Computed values

Q: What does MN15 give for a neutral Li interstitial in Tl2CrFeF6 (space group I4/mmm) (30-atom cell)?
A: The net μ_spin per cell is 23 Bohr magnetons and the maximum local spin moment is 3.759 Bohr magnetons.

Task: estimate the r2SCAN meta-GGA result for nickel on the boron site (NiB) in tetragonal Mg3BN3 (magnesium boron nitride) (space group P4/mmm) (site fraction 1/4).
Answer: net μ_spin per cell 1 Bohr magnetons and maximum local spin moment 1.143 Bohr magnetons

Q: What does DFT (PBEsol) give for a neutral native strontium interstitial (Sr_i) in orthorhombic Sr4RuGaO8 (space group Cmmm) (simulation box of 28 atoms) (remark: not the ground state)?
A: The net μ_spin per cell is 4 Bohr magnetons and the maximum local spin moment is 1.106 Bohr magnetons.

Task: estimate the r2SCAN+D3(BJ)-ATM result for Pd substituting for Lu in fergusonite LuNbO4 (space group C2/c) (1 in 4).
Answer: net μ_spin per cell 1 Bohr magnetons and maximum local spin moment 0.607 Bohr magnetons

Q: What does r2SCAN meta-GGA give for a neutral sodium monovacancy (VNa) (8-fold site) in monoclinic sodium aluminum fluoride (simulation box of 40 atoms)?
A: The net μ_spin per cell is 1 Bohr magnetons and the maximum local spin moment is 0.110 Bohr magnetons.

Task: estimate the r2SCAN meta-GGA result for sulfur on the nitrogen site (SN) (site 3 of 3) in orthorhombic Mg3MoN4 (space group Pmn2_1) (site fraction 1/16).
Answer: net μ_spin per cell 0.999 Bohr magnetons and maximum local spin moment 0.672 Bohr magnetons

Q: What does rev-vdW-DF2 give for a neutral aluminum monovacancy (VAl) (site 2 of 3) in monoclinic In4GaAl3N8 (space group Cm) (simulation box of 32 atoms) (remark: doubtful: the cell, or its vacuum, may be too small for this result)?
A: The net μ_spin per cell is 0.998 Bohr magnetons and the maximum local spin moment is 0.468 Bohr magnetons.

Q: What does r2SCAN+rVV10 give for nitrogen on the oxygen site (NO) (3-fold site) in monoclinic PdTeO3 (space group P2_1/m) (site fraction 1/18)?
A: The net μ_spin per cell is 1 Bohr magnetons and the maximum local spin moment is 0.444 Bohr magnetons.

Task: estimate the B1WC result for hafnium on the vanadium site (Hf_V) in hexagonal Na2NbVS4 (space group P-6m2) (site fraction 1/4) (remark: doubtful).
Answer: net μ_spin per cell 0.500 Bohr magnetons and maximum local spin moment 0.096 Bohr magnetons

Q: What does r2SCAN+rVV10 give for scandium on the molybdenum site (ScMo) (site 2 of 3) in hexagonal MoTe2 (molybdenum ditelluride) (space group P-6m2) (site fraction 1/12) (remark: doubtful: the moment doesn't fit the electron count, so bands are partly filled on this k-mesh)?
A: The net μ_spin per cell is 1.876 Bohr magnetons and the maximum local spin moment is 0.681 Bohr magnetons.

Q: What does SCAN give for neutral tellurium on the lead site (TePb) (site 7 of 7) in orthorhombic Pb7S5SeTe (space group Imm2) (simulation box of 28 atoms)?
A: The net μ_spin per cell is 0.000 Bohr magnetons and the maximum local spin moment is 0.000 Bohr magnetons.

Task: estimate the r2SCAN+rVV10 result for a neutral arsenic monovacancy (VAs) in monoclinic BaMnAs2O8 (space group C2/m) (simulation box of 36 atoms) (remark: not the ground state; doubtful).
Answer: net μ_spin per cell 8 Bohr magnetons and maximum local spin moment 2.870 Bohr magnetons